[r2SCAN with spin–orbit coupling] bismuth magnesium fluoride BiMgF₅ (P2₁/c): r2SCAN gap with the coupling = 4.95 eV
[r2SCAN with spin–orbit coupling] zinc tin fluoride ZnSn₂F₆ (C2/m): r2SCAN gap with the coupling = 3.82 eV